DFT results

formula & space group & theory & refractive index at 589 nm (at 43° from b) & refractive index at 589 nm (at 38° from c) & refractive index at 589 nm (at 8° from a) \\
\hline
Ag$_2$STe & P1, triclinic & r²SCAN+rVV10 shifted to the HSE06 gap & 3.37 & 3.87 & 3.96 \\